Formula & Space group & System & Method & Remark & Result \\
\hline
hexagonal BN & - & complex formed by a N antisite on the B site and a B vacancy, at the measured lattice, charge -2, spin 1/2, about C1 symmetry, nucleus: N with 1 N at 1.42 Å and 2 B at 1.44 to 1.47 Å, 1.42 Å from the atom with the most spin & PBEsol on HSE06 geometries & - & isotropic ¹⁴N hyperfine coupling a -1.80 MHz; axial ¹⁴N hyperfine coupling b (A∥ = a + 2b) 2.04 MHz; quadrupole coupling eQVzz/h of ¹⁴N 4.53 MHz; net spin on the atom (in its Voronoi cell) 0.037 electrons \\
NiAl & Pm$\bar{3}$m & Re diffusion via vacancies, substitutional on the Al site, paired with V_Al & PBEsol on r2SCAN geometries & the same calculation in r2SCAN missed its lab check; an upper bound & activation energy of diffusion at a fixed vacancy concentration 2.00 eV \\
beta-Ga2O3 & C2/m & Zn on Ga's site next to a vacancy of O, in its lowest form at each charge & DD-r2SCAN & not checked against measurements & lowest principal value of the elastic dipole (positive if it expands the crystal) (charge +1, Fermi level at the valence band top) 1.9 eV; middle principal value of the elastic dipole (positive if it expands the crystal) (charge +1, Fermi level at the valence band top) 7.4 eV; highest principal value of the elastic dipole (positive if it expands the crystal) (charge +1, Fermi level at the valence band top) 7.8 eV \\
wurtzite AlN & P63mc & Y on Al's site next to Zn on Al's site, charge 0, spin 1/2, about Cs symmetry, nucleus: N with 3 Al at 1.85 to 1.87 Å and 1 Zn at 1.97 Å, 3.08 Å from the atom with the most spin, mean of 2 alike & DD-PBE0 on HSE06 geometries & - & isotropic ¹⁴N hyperfine coupling a 3.40 MHz; axial ¹⁴N hyperfine coupling b (A∥ = a + 2b) 3.74 MHz; quadrupole coupling eQVzz/h of ¹⁴N 0.92 MHz; net spin on the atom (in its Voronoi cell) 0.069 electrons \\
TiAl & P4/mmm & free-standing 1.85 nm thick (111) film, indices of the four-atom cell, 8 atomic layers & r²SCAN & a lower magnetic state may have been missed; magnetic here, unlike the bulk, perhaps spuriously; functionals differ widely on its moments & density of states at the Fermi level 0.607 states/(eV atom) \\
SiHCl$_{3}$(ads) → SiHCl$_{2}$(ads) + Cl(ads) on Si-terminated NiSi$_{2}$(111), CH$_{2}$CHCH$_{2}$-precovered at 5.2 nm⁻² & - & slab cell with a surface area of 1.15 nm² & optB88-vdW//rev-vdW-DF2 & the same calculation in rev-vdW-DF2 missed its lab check on clean surfaces' barriers; the layer has a lower arrangement that the search missed; the surface itself rearranges; the search may have missed a lower arrangement of the layer; the barrier may be too low, as DFT didn't follow the whole path & energy of the transition state relative to the gas-phase reactant 1.51 eV \\
bare Pt(111) & - & ordered monolayer of the phosphonic acid C4H11O3P (R-PO(OH)2 → RPO3H* + ½ H2, R = butyl) & BEEF-vdW on rev-vdW-DF2 geometries & this kind of calculation missed its lab check; at one density or more, includes a rearrangement of the surface & packing density with the lowest energy per molecule (out of 3.75, 4.28 and 5) 3.75 molecules/nm² \\
gaseous MoCl3(PMe3)2 & - & name: trichlorobis(trimethylphosphine)molybdenum & binary-encounter-Bethe (BEB) theory on G0W0 levels//ωB97X-D3(BJ) & not checked against measurements & total electron-impact ionization cross section at 50 eV 43.9 Å²; total electron-impact ionization cross section at 70 eV 45.1 Å²; total electron-impact ionization cross section at 100 eV 42.9 Å²; total electron-impact ionization cross section at 200 eV 32.9 Å²; total electron-impact ionization cross section at 500 eV 18.7 Å²; total electron-impact ionization cross section at 1000 eV 11.2 Å² \\
hexagonal La$_{2}$O$_{3}$ & - & complex formed by a substitutional Si impurity at the La site and an O vacancy, charge 0, spin 1/2, on the O site with 4 La at a mean 2.39 Å, about Cs symmetry, nucleus: La with 6 O at 2.33 to 2.83 Å, 3.87 Å from the atom with the most spin & PBEsol on HSE06 geometries & this charge is never the stable one & net spin on the atom (in its Voronoi cell) 0.143 electrons \\
4H-SiC & - & complex formed by a substitutional Al impurity at the Si site and a substitutional Al impurity at the Si site, 4H polytype, charge -1, spin 1/2, on the hexagonal site of Si and the hexagonal site of Si, about Cs symmetry, nucleus: Al with 4 C at 1.96 to 2.01 Å, part of the defect, 2.0 Å from the atom with the most spin, mean of 2 alike & PBEsol on HSE06 geometries & the isotropic part lacks core polarization & isotropic ²⁷Al hyperfine coupling a -11.3 MHz; axial ²⁷Al hyperfine coupling b (A∥ = a + 2b) 6.49 MHz \\
the first transition state in the aqueous cleavage of the Ga-Sb bond of Ga(OH)2(H2O)-SbH2 (a cluster model of GaSb) by HBr & - & 3 further explicit waters, etchant at 1 mol/L, its parts already together, a path on which the metal first binds the new group; at this point: Ga-Br forms & B3LYP-D4/C-PCM & - & Ga-Sb distance (bond to the leaving group) 2.621 Å; magnitude of the imaginary frequency 42 cm-1; Ga-Br distance (forming bond) 3.099 Å; angle between the forming bond and the bond to the leaving group 93 degrees \\
interstitial N impurity in the subsurface of Ru(10$\bar{1}$5) (stepped) & - & 1.0 N atoms/nm², lowest-energy site within 2.15 Å below the surface & BEEF-vdW on rescaled rev-vdW-DF2 geometries & the same calculation in rev-vdW-DF2 missed its lab check on pure metals & absorption energy (N taken from gaseous NH3 minus 3/2 H2, negative if exothermic) 1.30 eV; energy relative to N on the surface 1.60 eV \\
interstitial-type O defect near the interface of an orthorhombic Hf$_{0.5}$Zr$_{0.5}$O$_{2}$(100) layer on non-crystalline SiO$_{2}$ & - & 1.0 Å deep in the amorphous SiO$_{2}$ measured from interface #2, number of bonds: 1 to O for charge +2 e, 1 to Hf and 1 to Si for charge -2 e & HSE06 & one site in one model; the defect moves or rebonds away from this site; its depth differs with its charge; this method missed its lab check & isotropic O-17 hyperfine coupling of the atom with the most spin (charge state -1) -73.3 MHz \\
O_i defect in amorphous In-Zn oxide, cation ratio In:Zn = 1:3 & - & at a site where it sits at charge 0 as a peroxide ion, one O bonded to Zn at 1.98, 2.04 and 2.42 Å, the other O to Zn at 1.98 and 2.04 Å, E$_{F}$ at the CBM, referenced to ½O$_{2}$ & DD-PBE0 & a learned potential made the glass; not checked against measurements, and a related check on crystals missed; a single hole may be bound too weakly; one site in one model; includes a lasting rearrangement of the glass & formation energy (charge -1) 0.33 eV \\
C$_{6}$H$_{6}$-precovered Mo(110) (1.7 C$_{6}$H$_{6}$ per nm²) with adsorbed CH$_{3}$OH & - & slab cell with a surface area of 1.75 nm² & optB88-vdW//rev-vdW-DF2 & the same calculation in rev-vdW-DF2 missed its lab check on clean surfaces; the clean surface's cell may differ in width & change in adsorption energy from the clean surface (positive if weaker) 0.08 eV \\
Ge & Fd-3m & Pb on Ge's site at the perfect screw dislocation, Burgers vector 1/2⟨110⟩, line along ⟨110⟩, core structure: glide set, reconstructed with a double period, one defect per 16.1 Å of line & r²SCAN & - & distance from Pb to its nearest atom (in the bulk, charge 0) 2.64 Å; Löwdin charge of Pb (in the bulk, charge 0) 0.17 e; relaxation volume (in the bulk, charge 0) 15.2 Å³ \\
reaction Ti(CH3NCH2)(N(CH3)2)* → Ti(N(CH3)2)* + CH3NCH2* on Si/Ti-terminated Ti5Si3(0001) & - & - & harmonic transition-state theory on RPBE//rev-vdW-DF2 & the program warned about an electronic state & log10 of the forward rate constant in s⁻¹ (200 °C) 5.3; log10 of the forward rate constant in s⁻¹ (300 °C) 6.7; log10 of the forward rate constant in s⁻¹ (400 °C) 7.6; log10 of the backward rate constant in s⁻¹ (300 °C, per site at unit coverages) 12.6 \\
Si0.5Ge0.5(100), with OH on each dimer's Si and H on its Ge, on alternate sides of the row & - & band of the O-H stretch of OH bonded to Si (3 modes per cell) at the reacting site before the step O-H* + HfCl4 → O-HfCl3* + HCl, 1.2 nm² cell & GGA-PBEsol & not checked against measurements; one random arrangement of the alloy & infrared intensity (per cell, field normal to the surface) 42 km/mol \\
CdTe (space group F-43m) doped with 4.5×10²⁰ cm⁻³ Na occupying 3.12% of the Cd sublattice & - & periodic dopant array, charge state q = 0, cell fixed to the undoped r2SCAN+rVV10 lattice, no SOC & r²SCAN & not checked against measurements & Fermi level below the valence band edge (undoped host with as many holes in jellium) 0.126 eV \\
polar o-ZrO$_{2}$ with 12.5% of the cations replaced by Ti & - & coherent with the (111) plane of the polar phase at -2% biaxial strain, in its own most stable orientation, one SQS supercell (Zr$_{28}$Ti$_{4}$O$_{64}$) & LDA & not checked against measurements & shortest edge of the pseudocubic cell 4.943 Å; middle edge of the pseudocubic cell 4.955 Å; longest edge of the pseudocubic cell 5.140 Å \\
hydroxyl-terminated α-Al$_{2}$O$_{3}$(0001) at a bridging OH coverage of 15.3 nm⁻² & - & N atom (in a molecule with no bond to the surface; bonded to 2 C and Hf; accepting an H bond from O; one of 4 alike) of intact adsorbed Hf(NEtMe)4, coverage = 0.73/nm2 & HSE06 ΔSCF on r2SCAN+rVV10 geometries & not checked against measurements & core-level N 1s binding-energy shift (relative to N bonded to 2 C and Hf in gaseous Hf(NEtMe)4) -0.54 eV \\
amorphous GaZnO_x (Ga/Zn = 1/2) & - & Zn atom (neighbours O at 1.87, 1.98, 1.99 and 2.22 Å; nearest metal Zn at 2.72 Å; 3.55 Å from the defect) at interstitial H (charge +1; as a hydroxyl; nearest metals Zn at 2.4 Å, Zn at 2.5 Å, Zn at 2.6 Å, Zn at 3.2 Å and Zn at 3.2 Å) & LAK ΔSCF on r2SCAN geometries & not checked against measurements; a learned potential made the glass; without the cell's charged background, about 0.2 eV higher per unit of positive charge & core-level Zn 2p binding-energy shift (relative to its element's mean in the defect-free film) 0.61 eV \\
aqueous cleavage of the In-O bond of In(OH)2(H2O)-OZn(OH)(H2O)2 (a cluster model of an oxide of In, Ga, Zn or Sn, such as IGZO or ITO) by HF with H3O⁺ & - & via initial addition of the incoming ligand to the metal, 1 M etchant as a preformed complex, 3 added explicit waters & ωB97M-V/SMD//B3LYP-D4 & this method missed its lab check; the metal has fewer neighbors than in many solids, so may react far more easily than its film; the metal may hold too few waters; ωB97M-V's barriers on metals are below measured ones; forms with a further bridge, which can be much lower, were left out & gas-phase electronic part of the Gibbs energy barrier at 25 °C 72.5 kJ/mol; continuum solvation part of the Gibbs energy barrier at 25 °C -24.8 kJ/mol; zero-point part of the Gibbs energy barrier at 25 °C -5.3 kJ/mol; thermal enthalpy part of the Gibbs energy barrier at 25 °C -4.8 kJ/mol; entropic (-TΔS) part of the Gibbs energy barrier at 25 °C 10.6 kJ/mol \\
attack of aqueous HF$_{2}$⁻ that breaks the Si–Si bond of the Si cluster model SiH$_{3}$-SiH$_{3}$ & - & 2 additional explicit water molecules, 1 M etchant, associative mechanism & ωB97M-V/SMD//B3LYP-D4 & this method missed its lab check & Gibbs energy barrier at 25 °C (largest rise from the reactants or any minimum reached first) 92.3 kJ/mol; log10 of the Eyring rate per bond in s⁻¹ (25 °C, 1 mol/L of etchant) -3.4; log10 of the second-order Eyring rate constant per bond in L mol⁻¹ s⁻¹ (25 °C, dilute limit) -3.4 \\